Computed values

According to HSE06, a chromium dopant on a silicon site (Cr(Si)) in β-Si₃N₄ (charge +1, spin 1/2, about Cs symmetry, nucleus: N with 3 Si at 1.72 to 1.74 Å, 3.38 Å from the atom with the most spin, mean of 2 alike) has a nitrogen-14 hyperfine interaction tensor eigenvalue closest to zero of -0.05 MHz, a principal component of A(¹⁴N) with the second-largest magnitude of 0.08 MHz, an A(¹⁴N) principal value (largest in magnitude) of -1.34 MHz and a core contribution to A_iso(¹⁴N) of 0.53 MHz.

At the HSE06 level, a copper dopant on a silicon site (Cu(Si)) in sinoite (Si₂N₂O) (charge -2, spin 1/2, about C1 symmetry, nucleus: N with 2 Si at 1.65 Å and 1 Cu at 1.89 Å, 1.89 Å from the atom with the most spin) shows a nitrogen-14 hyperfine interaction tensor eigenvalue closest to zero of 4.32 MHz, a principal component of A(¹⁴N) with the second-largest magnitude of 5.08 MHz, an A(¹⁴N) principal value (largest in magnitude) of 15.5 MHz and a core contribution to A_iso(¹⁴N) of -3.17 MHz.

According to HSE06, the nitrogen vacancy paired with an oxygen dopant on a nitrogen site (V(N)–O(N)) in AlN (charge +1, spin 1/2, about Cs symmetry, nucleus: N with 4 Al at 1.88 to 1.89 Å, 4.75 Å from the atom with the most spin, mean of 2 alike) has a nitrogen-14 hyperfine interaction tensor eigenvalue closest to zero of 10.6 MHz, a principal component of A(¹⁴N) with the second-largest magnitude of 10.7 MHz, an A(¹⁴N) principal value (largest in magnitude) of 15.1 MHz and a core contribution to A_iso(¹⁴N) of -1.20 MHz.

At the HSE06 level, a vacancy of Ga next to a vacancy of N in wurtzite GaN (P63mc) (charge +1, spin 1/2, about C1 symmetry, nucleus: N with 3 Ga at 1.85 to 1.87 Å, 3.45 Å from the atom with the most spin, mean of 2 alike) shows a nitrogen-14 hyperfine interaction tensor eigenvalue closest to zero of 2.52 MHz, a principal component of A(¹⁴N) with the second-largest magnitude of 2.55 MHz, an A(¹⁴N) principal value (largest in magnitude) of 7.39 MHz and a core contribution to A_iso(¹⁴N) of -1.53 MHz.